Computed values

free-standing (110)-cut membrane of rutile-structured SnO2 (P42/mnm) comprising 4 cationic layers, at -2% biaxial strain, bare
functional: r²SCAN+rVV10
remark: not checked against measurements
bulk in-plane stress parallel to the 3.14 Å cell axis at the film's strain (negative if compressive): -11.80 GPa
in-plane stress σ orthogonal to the 3.14 Å cell vector (bulk reference at the same strain, + tensile, − compressive): -12.95 GPa
magnitude of the in-plane shear stress along the 3.14 Å cell edge in the bulk crystal at the same strain: 0.01 GPa
in-plane surface stress τ in the direction of the 3.14 Å cell vector (positive in tension): 4.24 N/m
surface stress σ_s perpendicular to the 3.14 Å cell vector (negative if compressive): 2.15 N/m
shear surface stress along the 3.14 Å cell edge (absolute value): 0.00 N/m